Formula; Space group; System; Method; d_NN(Nb) at the dislocation core [Å]; Löwdin atomic charge of Nb at the dislocation core [e]; Distance r from the core center, most stable site [Å]; Voronoi excess volume of its most favourable core site before segregation [%]
Mo; No. 229; niobium replacing molybdenum at the pure screw (1/2)⟨111⟩ dislocation, 1/2⟨111⟩ dislocation, line along ⟨111⟩, one defect every 8.1 Å along the dislocation; GGA-PBEsol; 2.66; 0.05; 2.9; 1.6